Calculated properties

| Compound | Symmetry | System | Functional | Remark | Result |
|---|---|---|---|---|---|
| vacancy-compensated Li-doped zinc-blende ZnO (4.17% of cation sites substituted, 2.08% of O sites vacant) | - | zero stress, one Zn46Li2O47 special quasirandom structure (SQS) | r2SCAN+rVV10 | not checked against measurements | lattice constant a 4.542 Å |
| magnesia | Fm-3m | under [100] uniaxial tensile stress | r²SCAN | past the first instability in r2SCAN | transverse strain perpendicular to the loading direction and to [010] at 10% tensile strain -1.9 % |
| m-ZrO2(-111) fluorinated to 18.0 F per nm² | - | reaction Zr(NH2)* + F* + NH3(g) → Zr(NH2)2* + HF(g) at a top Zr atom (originally bonded to 6 F; already out on the surface, 6.4 Å from its lattice site), after surface restructuring, in a cell of 1.33 nm² | HSE06-D3(BJ)//r2SCAN+rVV10 | not checked against measurements; a state may be metastable; includes a rearrangement of the surface; the surface has many rebuilt forms, and lower ones may exist; the surface is metastable, as it has a lower form | reaction energy of ligand uptake 0.77 eV |
| the reaction SiH2I2* → SiH2I* + I* on Si-terminated C54-TiSi2(111) precovered with 5.9 I per nm² | - | 1.36 nm² cell | RPBE//rev-vdW-DF2 | the surface itself rearranges; the layer has a lower arrangement that the search missed | reverse activation barrier from the separately adsorbed products 1.21 eV |
| cyclo[CCHCHCHCHCH] adsorbed on Ru/Si-terminated CsCl-type RuSi(110) precovered with 12.3 Si per nm² | - | slab area 0.97 × 10⁻¹⁴ cm² per cell | r2SCAN+rVV10//rev-vdW-DF2 | the same calculation in rev-vdW-DF2 missed its lab check on clean surfaces; the surface itself rearranges | formation energy referenced to gas-phase CH4 and H2 6.92 eV; change in adsorption energy relative to the clean surface (positive = weaker binding) -0.10 eV |
| single Mn adatom at an A step (with a square microfacet) of Cu(111) | - | - | r2SCAN+rVV10 | - | first-neighbor distance to Cu at the foot of the step 2.52 Å; AIM atomic charge at the step's foot 0.64 e; size of the Hirshfeld local spin moment at the step foot 4.64 μ_B |
| (0001) face of beta-Si3N4 carrying 6.0 OH and 6.0 NH groups per square nanometer | - | etch step (*N)2(*NH)Si(OH) + HF(g) + H2O(g) → (*N)(*NH)SiF(OH) + *NH + H2O(g) (HF breaking the Si-N back bond (to *N), with H2O as the proton's relay), simulation box with 1.50 nm² in-plane area | HSE06-D3(BJ)//r2SCAN+rVV10 with a ωB97M-V cluster correction | not checked against measurements; a better way to the gas may need less; the surface is metastable, as it has a lower form | E_des of the gaseous product 0.50 eV |
| otherwise clean GaAs(111)A-(2×2) | - | reaction Cl* + H* → HCl(g) (recombinative desorption) at two bonded surface atoms (Ga-Cl and As-H), slab model with a 1.66 nm² lateral cell | r2SCAN+rVV10 | - | d(Cl–H) at the TS (bond formed) 1.65 Å; R(As-H) in the transition-state geometry, bond broken 1.74 Å; R(Ga-Cl) in the transition-state geometry, bond broken 2.48 Å; lower limit of the transition-state imaginary frequency 635 cm^-1 |
| a-GaZnO (Ga:Zn = 2:1) | - | Ga atom (with a share of the trapped electrons; neighbours O at 1.87, 1.90 and 1.91 Å; nearest metal Ga at 2.41 Å; 2.29 Å from the defect) at interstitial H (charge -1; as a hydroxyl; nearest metals Ga at 2.3 Å, Zn at 2.5 Å, Ga at 2.7 Å, Zn at 2.8 Å and Ga at 2.9 Å) | LAK ΔSCF on r2SCAN geometries | not checked against measurements; a learned potential made the glass; metals trap two of the electrons; without the cell's charged background, about 0.2 eV higher per unit of positive charge | ΔBE(Ga 2p) relative to the Ga mean in the defect-free film -0.67 eV |
| amorphous InGaZnO4 with 6.9 OH per nm² | - | band of the Hf-Cl stretch of Cl bonded to Hf (one mode per cell) at the reacting site after the step O-H* + O-HfCl3* → (O)2HfCl2* + HCl (earlier: HfCl4 binds at O-H and loses Cl as HCl), 1.2 nm² cell | rev-vdW-DF2 | such values missed their lab check in r2SCAN+rVV10; one small patch, and a learned potential made the glass; the product may have lower forms; less sure, as it couples to atoms that were held | harmonic normal-mode frequency 335 cm^-1 |
| (101) surface of α-cristobalite SiO2 with 4.9 chlorine atoms per square nanometer | - | etch step (*O)2SiCl2 + HCl(g) + H2O(g) → (*O)SiCl3 + *OH + H2O(g) (HCl breaking the Si-O back bond, with H2O as the proton's relay; once the site has reacted with 1 HCl), simulation box with 1.63 nm² in-plane area | transition-state theory on HSE06-D3(BJ)//r2SCAN+rVV10 with a CCSD(T) cluster correction | r2SCAN+rVV10 missed its lab check on barriers | base-10 logarithm of the first-order rate constant in s⁻¹ for reaction of the adsorbed reactant at 25 °C -21.7; base-10 logarithm of the first-order rate constant in s⁻¹ for reaction of the adsorbed reactant at 250 °C -8.3; base-10 logarithm of the first-order rate constant in s⁻¹ for reaction of the adsorbed reactant at 600 °C -1.3 |
| Si(111), with one H on each top Si atom, after 5.2 exchanges per nm² of H for Br | - | one impact of a neutral 25 eV Ar atom, incident along the normal, aimed at a point 0.1 Å from the highest Si atom, on a line that passes 0.11 Å from H 1.5 Å above the top and 0.10 Å from Si at the top, slab at 0 K, depths below the host's highest atom, negative above it | r2SCAN molecular dynamics | one trajectory, not a mean | substrate kinetic energy Ek at 1.2 fs 0.00 eV; substrate kinetic energy Ek at 7.1 fs 0.00 eV; substrate kinetic energy Ek at 13 fs 0.04 eV; substrate kinetic energy Ek at 19 fs 0.51 eV; substrate kinetic energy Ek at 22.1 fs 2.50 eV; substrate kinetic energy Ek at 26.5 fs 9.13 eV |
| 2H-tungsten disulphide | - | pair made of sulfur-site carbon and sulfur-site carbon (CS–CS), 2H polytype, at the measured lattice, charge -1, D3h symmetry, local vibrational mode: the highest of 5, shared by the defect's C and C, 2-fold degenerate | HSE06 | - | mode frequency (harmonic) 730 cm^-1 |
| corundum (aluminum oxide) | - | aluminum-site gold (AuAl), charge -1, spin 1/2, about C1 symmetry, nucleus: O with 3 Al at 1.82 to 1.96 Å and 1 Au at 2.26 Å, 2.26 Å from the atom with the most spin | r2SCAN on HSE06 geometries | in a test radical the isotropic part was over 25% off the all-electron value | a_iso(¹⁷O) -58.7 MHz; ¹⁷O anisotropic hfi parameter (A∥ − a)/2 -18.8 MHz |
| CoSi2 thermal ALD (Co(Me-amd)2/purge/SiH4/purge/H2/purge) on the Si-terminated (111) surface of CoSi2 | - | doses: 10 Pa for 2 s then 100 Pa for 10 s then 100 Pa for 10 s, with 5 s purges, Me-amd: N,N'-dimethylacetamidinate | a mean-field microkinetic model on r2SCAN+rVV10//rev-vdW-DF2 (worse than guessing on published processes) | this model missed its lab check; growth from the precursor alone may be false; the precursor already loosens a ligand as it lands; the model has no sink for the precursor's carbon, so any that stays limits growth; no sign that the precursor is stable; the precursor may be bound too weakly, as this method favours another spin; a dose's limit may be the assumed depth at some temperatures | upper edge of the ALD window within the scanned range of 50 to 400 °C 150 °C |
| tungsten carbide | P-6m2 | interstitial argon atom (Ar_i), Ar on the C site with that C pushed off-site, p(Ar) = 1 bar, provided no compound forms | PBEsol on rescaled r2SCAN geometries | not checked against measurements; the small cell strains the interstitial, raising its energy | log₁₀ solubility of Ar (Ar/host atomic ratio) at 100 °C -218.5; log₁₀ solubility of Ar (Ar/host atomic ratio) at 400 °C -124.3; log₁₀ solubility of Ar (Ar/host atomic ratio) at 800 °C -80.6 |
| ZrSiO4 (amorphous) | - | one Ne atom, at rest in the lowest-energy site of one cell, centered 2.55 Å from the nearest atom of the pristine glass, shortest contact Ne–O 2.64 Å | r2SCAN+rVV10 | a learned potential made the glass | highest harmonic normal-mode frequency of the gas species with the glass network fixed 170 cm^-1; rigid-host harmonic frequency ω of guest mode 2 (in descending order of frequency) 90 cm^-1; guest harm. vib. freq. (3rd highest, glass fixed) 70 cm^-1 |
| B-tantala | - | tantalum-site iron (FeTa) | DD-RSH-CAM | - | shortest Fe–O bond length, q = +1 1.86 Å; Δr(Fe) from the lattice site, q = +1 0.28 Å; shortest Fe–O bond length, q = -1 1.93 Å; Δr(Fe) from the lattice site, q = -1 0.15 Å; shortest Fe–O bond length, q = -2 1.88 Å; Δr(Fe) from the lattice site, q = -2 0.03 Å |
| zinc blende GaN with Sr on 8.33% of the cation sites and Si on 8.33% of the cation sites | - | stress-free, one quasi-random Ga40Sr4Si4N48 cell | HSE06 on r2SCAN+rVV10 geometries | not checked against measurements | valence band offset relative to the wurtzite phase (anion-aligned) 0.13 eV; CBM relative to wurtzite CBM (aligned at the anions) -0.12 eV |
| protolytic elimination of HBr from ScHBr2 + H2 to form ScH2Br in the gas phase | - | - | ωB97X-D3(BJ) | - | length of the first reactant's scandium–bromine bond undergoing reaction 2.43 Å; first-reactant Mayer bond order for the Sc–Br bond that undergoes reaction 1.06; q(Sc) (Hirshfeld, reactant 1) 0.65 e; length of the reacting H–H bond in the second reactant 0.76 Å; Mayer bond order of the reactive hydrogen–hydrogen bond in reactant 2 1.00 |
| amorphous In-Zn oxide (In:Zn = 1:2) | - | O atom (neighbours Zn at 1.97 Å (which has 4 O), Zn at 2.01 Å (4 O), In at 2.15 Å (6 O), Zn at 2.20 Å (4 O); 3.18 Å from the defect) at an O vacancy (charge 0; the missing O was bonded to 2 In and 2 Zn; nearest metals In at 1.7 Å, Zn at 2.1 Å, Zn at 2.4 Å, In at 2.6 Å and Zn at 3.2 Å), 1 eV broadening, energy scale calibrated to ZnO's measured peak | LAK with a full core hole on r2SCAN geometries | such values missed their lab check; a learned potential made the glass; it may ionize in a larger cell | O K-edge onset energy (σ = 0.25 Mb) 531.48 eV; O K-edge absorption centroid position in the 528–548 eV window 538.43 eV; energy position of peak 1 of 4 in the O K-edge X-ray absorption near-edge structure 533.0 eV; O K-edge absorption peak energy (2nd of 4 peaks) 536.6 eV; position of the 3rd of 4 oxygen K-edge X-ray absorption peaks 539.0 eV; E_peak (O K-edge XAS, peak 4 of 4) 543.9 eV |
| α-quartz germania | - | pair made of germanium-site aluminum and oxygen-site nitrogen (AlGe–NO), charge 0, spin 1, about C1 symmetry, nucleus: Al with 3 O at 1.70 to 1.71 Å and 1 N at 1.97 Å, part of the defect, 1.97 Å from the atom with the most spin | r2SCAN on HSE06 geometries | the isotropic part lacks core polarization | a_iso(²⁷Al) -15.7 MHz; ²⁷Al dipolar hyperfine coupling b (A∥ = a_iso + 2b) 1.03 MHz |
| 4H-silicon carbide | - | pair made of silicon-site beryllium and an interstitial fluorine atom (Be_Si–F_i), 4H polytype, charge 0, spin 1/2, on the hexagonal site of Si, about Cs symmetry, nucleus: C with 4 Si at 1.88 to 1.89 Å, 2.87 Å from the atom with the most spin, mean of 2 alike | HSE06 | - | principal ¹³C hyperfine coupling constant of smallest magnitude 8.25 MHz; ¹³C hyperfine tensor eigenvalue with the second-largest absolute value 8.53 MHz; ¹³C hyperfine principal value Azz (largest in magnitude) 20.7 MHz; core contribution to A_iso(¹³C) -4.13 MHz |
| SiHCl3* → SiCl3* + H* on Cl-precovered, Si-terminated Mo3Si(110) (8.9 Cl/nm²) | - | slab area 1.35 × 10⁻¹⁴ cm² per cell | harmonic transition-state theory on r2SCAN+rVV10//rev-vdW-DF2 | the same calculation in rev-vdW-DF2 missed its lab check on clean surfaces' barriers; the layer rearranges into a higher form than its reference, and a lower one may exist; DFT didn't follow the whole path; may be too fast, as any rise to the separated fragments isn't counted | log10 of the rate constant of the forward reaction in s⁻¹ at 200 °C -18.0; log10 of the rate constant of the forward reaction in s⁻¹ at 300 °C -12.9; log10 of the rate constant of the forward reaction in s⁻¹ at 400 °C -9.3; log10 of the reactive sticking probability at 300 °C, assuming no blocking by the layer -25.7 |
| HCO adsorbate on Rh(211) with an existing adlayer of 1.7 C5H4Me per nm² | - | slab area 1.78 × 10⁻¹⁴ cm² per cell | optB88-vdW//rev-vdW-DF2 | the same calculation in rev-vdW-DF2 missed its lab check on clean surfaces; the layer rearranges into a lower form than its reference; the clean surface's cell may differ in width | change in adsorption energy relative to the clean surface (positive = weaker binding) -0.15 eV |
| reaction Ru(PhEt)(chd)* + O* → Ru(chd)* + cyclo[C(CH2CH3)CH(O)CHCHCHCH]* on Ru(10-15) precovered with 5.9 O per nm² | - | 1.69 nm² cell, PhEt: ethylbenzene, chd: 1,3-cyclohexadiene | harmonic transition-state theory on r2SCAN+rVV10//rev-vdW-DF2 | the same calculation in rev-vdW-DF2 missed its lab check on clean surfaces' barriers; a bond is so stretched that an adsorbate may be little more than its pieces; the layer rearranges into a higher form than its reference, and a lower one may exist; the search may have missed a lower arrangement of the layer; the barrier may be too low, as DFT didn't follow the whole path; only an estimate, as no saddle converged; may be too fast, as any rise to the separated fragments isn't counted | log10 of the forward rate coefficient in s⁻¹ per surface site at 200 °C, for unit coverages of the reactants -1.9; log10 of the forward rate coefficient in s⁻¹ per surface site at 300 °C, for unit coverages of the reactants 0.8; log10 of the forward rate coefficient in s⁻¹ per surface site at 400 °C, for unit coverages of the reactants 2.7 |
| clean Ge(111)-(2×2) with adatoms | - | reaction SiCl4(g) → SiCl3* + Cl* (dissociative adsorption; SiCl3 goes to the Ge rest atom and Cl to the Ge adatom) at an adatom and the nearest rest atom (bare Ge and bare Ge), slab model with a 1.66 nm² lateral cell | transition-state theory on rev-vdW-DF2//r2SCAN+rVV10 | r2SCAN+rVV10 missed its lab check on barriers | lg(r/s⁻¹) per free surface site, gas → TS, 1 Torr, 300 °C -0.7; lg(r/s⁻¹) per free surface site, gas → TS, 1 Torr, 400 °C -0.4; lg(r/s⁻¹) per free surface site, gas → TS, 1 Torr, 500 °C -0.1; log₁₀ of the first-order rate constant for reaction from the adsorbed state, in s⁻¹, at 300 °C 6.7; log₁₀ of the first-order rate constant for reaction from the adsorbed state, in s⁻¹, at 400 °C 7.5; log₁₀ of the first-order rate constant for reaction from the adsorbed state, in s⁻¹, at 500 °C 8.0 |
| LaAlO3 (amorphous) | - | reaction La-O + H2 → La-H + H-O of one molecule with one La-O bond, for cleavage of one typical La–O bond of length 2.5 Å, La center bound to 8 O, departing O bound to 1 Al and 3 La, angles at O of 92°, 98° and 104° to the bond | PBE0-D3(BJ) on r2SCAN+rVV10 geometries | the same calculation in r2SCAN+rVV10 missed its lab check on reaction energies; a learned potential made the glass; other bonds change too; the search is unsure in glasses with a metal; includes a lasting rearrangement of the glass | ΔE_rxn (vs. free molecule + empty glass, negative = favourable) 1.55 eV |
| amorphous HfO2 with 6.7 OH per nm² | - | surface O atom (bonded to Hf, and to Ti of the adsorbate; 0.1 Å below the adsorbate-free surface's top heavy atom) beside the adsorbed product of the step O-H* + Ti(OiPr)4 → O-Ti(OiPr)3* + iPrOH, coverage 0.84 per nm² | r2SCAN on r2SCAN+rVV10 geometries | one small patch, and a learned potential made the glass; the product may have lower forms | ground-state q_Bader(O) -1.13 e; final-state partial charge on O from Bader analysis, including the charge of the core hole -0.70 e |
| gas-phase dissociation MoCl(NCMe)2 → MoCl(NCMe) + MeCN | - | NCMe: acetonitrile | CCSD(T)//ωB97X-D3(BJ) | not checked against measurements; some of this molecule's thresholds have a large triples correction; a ground state's spin is unsure | bond dissociation energy at 0 K 1.96 eV |
| amorphous mixed oxide of indium, gallium and zinc in the atomic proportions 2:3:1 | - | Ga atom (neighbours O at 1.83, 1.91, 1.92 and 1.99 Å; H at 1.76 Å; nearest metal Ga at 2.93 Å; 1.76 Å from the defect) at an O vacancy holding one H (charge -1; as H on metal; the missing O was bonded to 1 In, 2 Ga and 1 Zn; nearest metals Zn at 1.6 Å, Ga at 2.0 Å, Ga at 2.1 Å, In at 2.5 Å and Ga at 2.9 Å) | LAK ΔSCF on r2SCAN geometries | not checked against measurements; a learned potential made the glass; it may ionize in a larger cell; metals trap two of the electrons, and in HSE06 such forms are almost never as stable as charge +1; without the cell's charged background, about 0.2 eV higher per unit of positive charge | ΔBE(Ga 2p) relative to the Ga mean in the defect-free film -0.38 eV |
| monoclinic gallium(III) oxide | - | gallium-site molybdenum (MoGa), charge +2, spin 1/2, on the Ga site with 6 O at a mean 2.00 Å, about Cs symmetry, nucleus: O with 3 Ga at 1.91 to 2.11 Å and 1 Mo at 2.09 Å, 2.09 Å from the atom with the most spin, mean of 2 alike | PBEsol on HSE06 geometries | - | a_iso(¹⁷O) -0.05 MHz; ¹⁷O anisotropic hfi parameter (A∥ − a)/2 -3.41 MHz; ¹⁷O quadrupole coupling constant -2.13 MHz; Voronoi atomic spin population ρ 0.032 electrons |